1. ZrInGa2 (P4/mmm, tetragonal): DFT (r2SCAN) electrons per atom (filled shells, Zr 4d) 3.3, band centre from the Fermi level (filled shells, Zr 4d) -2.67 eV, electrons per atom (filled shells, In 5s) 1.0, band centre from the Fermi level (filled shells, In 5s) -6.44 eV, electrons per atom (filled shells, In 5p) 2.0, band centre from the Fermi level (filled shells, In 5p) -4.38 eV